DFT results

- SrZnBiSb (space group #12), neutral Sr vacancy (VSr), 32 atoms per supercell: DFT-LDA calculated gap between filled and empty levels 0.000 eV
- InB₃N₄ (space group #156), neutral N vacancy (VN) (site 1 of 4), 32 atoms per supercell: DFT-LDA calculated widest gap near the Fermi level 0.891 eV, calculated gap between filled and empty levels 0.000 eV
- Sc3NiAu2 (space group P4/mmm), Cd substituting for Au, 1 in 8: BEEF-vdW density of states within about 0.4 eV of the Fermi level 0.855 states/eV per atom
- CdPbO₃ (space group #148): MACE-MPA-0 (machine-learned potential) (remark: without LO-TO splitting) highest zone-center phonon frequency 526 cm⁻¹
- Zr₈Cu (space group #139): r2SCAN+D3(BJ) formation energy 0.07 eV per atom
- AlGeTe3 (space group Cmc21), sheet, 2 layers: r2SCAN+rVV10 cleavage energy 0.28 J/m²
- SiC (space group #160): TASK mean electron effective mass 0.33 electron masses [experimental value: SiC (phase not stated): electron mass = 0.6 m_e]
- CrPtPdNi (space group #22), neutral Pd-on-Cr antisite (PdCr), 32 atoms per supercell: GGA-PBEsol mean outward shift of the defect site's first shell of neighbours 0.036 Å, largest shift of a host atom 0.046 Å